formula & symmetry & system & theory & result & observed \\
\hline
CdPtSi & Pnma & on the lattice of MgPtSi & r2SCAN & nearest-neighbor distance averaged over all atoms 2.542 Å; ⟨d⟩ from the Cd site to its 16 NNs 3.062 Å & - \\
alpha-CTa2 & #164 & -4.5% isotropic strain within the (10-10) plane & HSEsol & computed electronic band gap 0.00 eV & unstrained CTa2 (P-3m1): band gap = 0 eV (a metal, no gap) \\
Al2N5Sc2Y & #160 & - & PET-OMAD-S (machine-learned potential) & elastic stiffness constant C44 121.6 GPa; Poisson's ratio (Voigt–Reuss–Hill average) 0.225; longitudinal sound velocity vl (polycrystalline) 9.003 km s⁻¹; polycrystalline transverse sound velocity 5.364 km s⁻¹; Debye temperature from elastic constants 804.6 K & - \\
Pt7Al & Fm-3m & - & EAM (force field) & polycrystalline shear modulus in the Voigt-Reuss-Hill approximation 61.67 GPa; Young's modulus E in the Hill approximation 171.6 GPa; elastic stiffness constant C11 324.5 GPa; elastic stiffness constant C12 233.6 GPa; elastic stiffness constant C44 75.67 GPa; Poisson's ratio (Voigt–Reuss–Hill average) 0.392 & - \\